First-principles data

[r2SCAN ΔSCF on r2SCAN+rVV10 geometries] bare AlN(10-10), surface Al atom (bonded to 3 N, and to N of the adsorbate; level with the adsorbate-free surface's top heavy atom; one of 2 alike) beside the adsorbed product of the step N2H4 → NHNH2* + H* (N2H4 dissociates at a bond to H), coverage 1.08 per nm² (remark: its lab check passed, but had no case like this; its calibration, in a metal, may not carry over; the product may have lower forms): Al 2p3/2 BE (vs. E_vac of the adsorbate-free surface, one-point calibration to experiment) = 77.82 eV
[PBEsol ΔSCF on r2SCAN+rVV10 geometries] clean Al(111), surface Al atom (bonded to 6 Al, and to C and Co of the adsorbate; 0.3 Å above the adsorbate-free surface's top heavy atom) beside the adsorbed product of the step Co(C5H5)(CO)* → Co(C5H5)* + CO* (earlier: CoCp(CO)2 dissociates at its bond to CO), surface coverage 0.91 nm⁻² (remark: its lab check passed, but had no case like this; the product may have lower forms): BE(Al 2p3/2) relative to the Fermi edge with single-line experimental calibration = 72.81 eV, Al 2p3/2 CLS relative to the substrate component = 0.17 eV
[r2SCAN ΔSCF on r2SCAN+rVV10 geometries] bare α-Al2O3(1-102), surface Al atom (bonded to 5 O, and to O of the adsorbate; 0.2 Å below the adsorbate-free surface's top heavy atom; Al-O 1.80 to 2.09 Å, Al-adsorbate O 1.85 Å) beside reacted acetylacetone (enol) (split into C5H7O2 (on Al) and H (on O)), coverage 0.82 per nm² (remark: its calibration, in a metal, may not carry over; other products may be lower): Al 2p3/2 BE (vs. E_vac of the adsorbate-free surface, one-point calibration to experiment) = 79.08 eV